Calculated properties

Bi2ZnCaSr (Cmc21, orthorhombic) by HSE06 with spin–orbit coupling -> intrinsic c-axis conductivity normalised by the relaxation time τ at 300 K 3.4 ×10¹⁸ per Ω m s, intrinsic c-axis conductivity normalised by the relaxation time τ at 600 K 4.4 ×10¹⁸ per Ω m s, intrinsic c-axis conductivity normalised by the relaxation time τ at 900 K 5.9 ×10¹⁸ per Ω m s
type-II clathrate Si by HSE06 -> electronic dielectric constant 8.80, refractive index n 2.97, birefringence Δn 0.000, reflectance R (hν < Eg) 0.246, clamped-ion polarisability 4.01 Å³ per formula unit [observed: Si (diamond, Fd-3m): electronic permittivity 11.9 (298 K), refractive index 3.4 (300 K)]